Simulation summary

crystal, symmetry, system, functional, remark, result
bare Cu(111) slab, -, "surface Cu atom (bonded to 9 Cu, and to Al of the adsorbate; level with the adsorbate-free surface's top heavy atom; one of 3 alike) beside intact adsorbed Al2Cl6, adsorbed at an areal density of 1.14/nm²", r2SCAN on r2SCAN+rVV10 geometries, "partly dissociated, with a bond stretched by over 18%; at best metastable, as a reacted form is lower", "ground-state Bader charge of Cu -0.12 e; Bader atomic charge q(Cu) in the core-hole final state, hole charge counted 0.39 e; spread of initial-state Cu 2p3/2 binding-energy shifts over like sites (maximum minus minimum) 0.13 eV"
Cu2O, Pn-3m, "Cl(O)–N(O) complex, charge state 0", r²SCAN, -, atoms-in-molecules (AIM) charge of one copper atom 3.3 Å from the defect's center 0.49 e; average partial charge from Bader analysis of 2 copper atoms 3.6 Å away from the defect center 0.50 e; average partial charge from Bader analysis of 2 copper atoms 3.9 Å away from the defect center 0.54 e; average partial charge from Bader analysis of 2 copper atoms 4.2 Å away from the defect center 0.57 e; atoms-in-molecules (AIM) charge of one copper atom 4.5 Å from the defect's center 0.56 e; atoms-in-molecules (AIM) charge of one oxygen atom 4.7 Å from the defect's center -1.10 e